## LuPt5 [P6/mmm]
PET-OMat-S (machine-learned potential) results
volume: 18.2 Å³ per atom

## BaEu2Cu6Al3 [C2/m], +3.6% biaxial strain in the (010) plane, other dimensions held
TM results
density of states within about 0.4 eV of the Fermi level: 1.551 states/eV per atom
spin polarisation near the Fermi level: 66.00 %
largest spin moment on one atom: 6.472 μB